DFT results

## ZrGe (space group Fm-3m)
rSCAN results
N(E) within ~0.2 eV of E<sub>F</sub>: 0.221 states/eV per atom
Fermi-surface average of v<sub>F</sub>: 5.016 10⁵ m/s

## tetragonal NiAuSn (space group I4/mmm), +1.5% strain along [100], no Poisson relaxation
LDA results
N(E) within ~0.2 eV of E<sub>F</sub>: 0.668 states/eV per atom
strain-induced change in total energy: 2.152 meV per atom
axial stress under uniaxial loading (tensile positive): 2.610 GPa

## orthorhombic BaY (space group Pmmn)
PBEsol results
N(E) within ~0.2 eV of E<sub>F</sub>: 1.566 states/eV per atom
Fermi-surface average of v<sub>F</sub>: 2.234 10⁵ m/s
Drude plasma energy ħω_p averaged over directions: 2.790 eV
directionally averaged resistivity–mean free path product: 18.18 10⁻¹⁶ Ω m²

## tetragonal Hg<sub>2</sub>SnGeAs<sub>4</sub> (space group I-42m)
r2SCAN+SOC results
N(E) within ~0.2 eV of E<sub>F</sub>: 0.088 states/eV per atom

## Sr2NbO4 (space group I4/mmm), +2% uniaxial strain along [110], other dimensions held
HSEsol results
N(E) within ~0.2 eV of E<sub>F</sub>: 0.270 states/eV per atom
strain-induced change in total energy: 3.810 meV per atom
axial stress under uniaxial loading (tensile positive): 4.162 GPa

## ZrNi2Al (space group Fm-3m)
PBEsol results
N(E) within ~0.2 eV of E<sub>F</sub>: 0.800 states/eV per atom
Fermi-surface average of v<sub>F</sub>: 3.370 10⁵ m/s
Drude plasma energy ħω_p averaged over directions: 4.483 eV
directionally averaged resistivity–mean free path product: 9.497 10⁻¹⁶ Ω m²

## monoclinic La<sub>2</sub>Rh<sub>2</sub>Ag (space group P2/m)
PBEsol results
remark: doubtful: it relaxed to a cell whose proportions differ from the given one's by over 8%
N(E) within ~0.2 eV of E<sub>F</sub>: 0.643 states/eV per atom
G<sub>VRH</sub>: 19.03 GPa
Hill-averaged Young's modulus: 52.96 GPa
Voigt-Reuss-Hill Poisson ratio ν<sub>VRH</sub>: 0.392
polycrystalline P-wave velocity: 3.520 km s⁻¹
S-wave velocity of the polycrystalline material: 1.485 km s⁻¹

## rhombohedral SrNbO<sub>3</sub> (space group R-3c)
PBEsol results
N(E) within ~0.2 eV of E<sub>F</sub>: 0.260 states/eV per atom
relative energy vs. the I4/mcm polymorph: 0.040 meV per atom

## AuGeSiP3 (space group Cm), on the lattice of AgGeSiP3
optB88-vdW results
N(E) within ~0.2 eV of E<sub>F</sub>: 0.141 states/eV per atom

## hexagonal Mg<sub>3</sub>PdGa<sub>2</sub>Al<sub>3</sub> (space group P-62m)
HSE06 results
N(E) within ~0.2 eV of E<sub>F</sub>: 0.306 states/eV per atom

## shandite-type Ni<sub>3</sub>In<sub>2</sub>Se<sub>2</sub>, -2.25% equibiaxial strain in (11-20), other strain components zero
HSE06 results
N(E) within ~0.2 eV of E<sub>F</sub>: 0.254 states/eV per atom
strain-induced change in total energy: 10.68 meV per atom
avg. in-plane stress (+ = tension): -4.704 GPa

## orthorhombic Ba<sub>4</sub>ZnCd (space group Cmmm), biaxially strained by -3% in the (001) plane
r2SCAN results
N(E) within ~0.2 eV of E<sub>F</sub>: 1.016 states/eV per atom
strain-induced change in total energy: 8.302 meV per atom
avg. in-plane stress (+ = tension): -1.014 GPa

## B27 TiSi, biaxially strained by +0.8% in the (100) plane
v2-sregTM results
N(E) within ~0.2 eV of E<sub>F</sub>: 0.297 states/eV per atom

## Ga2Al3 (space group R-3m)
r2SCAN-L results
N(E) within ~0.2 eV of E<sub>F</sub>: 0.413 states/eV per atom

## tetragonal Zr<sub>6</sub>WPt (space group I4/mmm)
optB88-vdW results
N(E) within ~0.2 eV of E<sub>F</sub>: 1.142 states/eV per atom

## tetragonal YScTi (space group I4mm)
rVV10 results
N(E) within ~0.2 eV of E<sub>F</sub>: 1.637 states/eV per atom
Fermi-surface average of v<sub>F</sub>: 2.246 10⁵ m/s

## Se (space group C2/m), at 4 GPa
vdW-DF2 results
N(E) within ~0.2 eV of E<sub>F</sub>: 0.319 states/eV per atom

## cubic PdCuGa<sub>2</sub> (space group Fm-3m)
GAM results
N(E) within ~0.2 eV of E<sub>F</sub>: 0.210 states/eV per atom
Fermi-surface average of v<sub>F</sub>: 11.92 10⁵ m/s
Drude plasma energy ħω_p averaged over directions: 7.352 eV
directionally averaged resistivity–mean free path product: 11.08 10⁻¹⁶ Ω m²

## monoclinic MoTeS<sub>4</sub> (space group P2/m), biaxially strained by +1% in the (100) plane
PBEsol+SOC results
N(E) within ~0.2 eV of E<sub>F</sub>: 0.770 states/eV per atom
maximum spin magnetic moment on a single atom: 0.002 Bohr magnetons

## orthorhombic BaLa<sub>2</sub>Zn<sub>2</sub> (space group Cmmm)
WC results
N(E) within ~0.2 eV of E<sub>F</sub>: 1.477 states/eV per atom

## monoclinic TaReMoP<sub>3</sub> (space group Cm)
LDA results
N(E) within ~0.2 eV of E<sub>F</sub>: 0.425 states/eV per atom

## B19 MoPt, +3.6% shear deformation between [010] and [001]
r2SCAN+SOC results
N(E) within ~0.2 eV of E<sub>F</sub>: 0.666 states/eV per atom
Fermi-surface average of v<sub>F</sub>: 3.811 10⁵ m/s
strain-induced change in total energy: 8.214 meV per atom
shear stress: 4.794 GPa

## tetragonal BaSr<sub>2</sub>AlO (space group P4/mmm), at the lattice parameters of BaSr<sub>2</sub>InO
SOGGA results
N(E) within ~0.2 eV of E<sub>F</sub>: 0.845 states/eV per atom

## cubic SrAg<sub>5</sub> (space group F-43m), at a pressure of 2 GPa
LDA results
remark: doubtful
N(E) within ~0.2 eV of E<sub>F</sub>: 0.503 states/eV per atom

## tetragonal MgCo (space group P4/mmm)
PBEsol results
N(E) within ~0.2 eV of E<sub>F</sub>: 1.595 states/eV per atom
Fermi-surface average of v<sub>F</sub>: 2.190 10⁵ m/s
spin polarization near E<sub>F</sub>: -80.72 %
maximum spin magnetic moment on a single atom: 1.072 Bohr magnetons

## Cu3Au-type ScIr<sub>3</sub>
HSE06 results
N(E) within ~0.2 eV of E<sub>F</sub>: 0.774 states/eV per atom
Fermi-surface average of v<sub>F</sub>: 4.838 10⁵ m/s

## trigonal CsKSbF<sub>6</sub> (space group P3m1), at the lattice parameters of CsKBiF<sub>6</sub>
HSE06 results
N(E) within ~0.2 eV of E<sub>F</sub>: 0.435 states/eV per atom

## trigonal Ga<sub>2</sub>Al<sub>2</sub>AsSb<sub>3</sub> (space group P3m1)
PBEsol results
N(E) within ~0.2 eV of E<sub>F</sub>: 0.036 states/eV per atom

## tetragonal Hf<sub>2</sub>Zr<sub>3</sub>Cu (space group P4/mmm)
rSCAN results
N(E) within ~0.2 eV of E<sub>F</sub>: 1.055 states/eV per atom

## tetragonal Pt<sub>5</sub>Ag (space group P4/mmm)
r2SCAN results
N(E) within ~0.2 eV of E<sub>F</sub>: 1.340 states/eV per atom

## trigonal In<sub>2</sub>AlAs<sub>3</sub> (space group P-3m1)
MS1 results
remark: doubtful
N(E) within ~0.2 eV of E<sub>F</sub>: 0.474 states/eV per atom

## NbTiAl (space group Imma), on the lattice of NbVAl
MS-PBEl results
N(E) within ~0.2 eV of E<sub>F</sub>: 0.886 states/eV per atom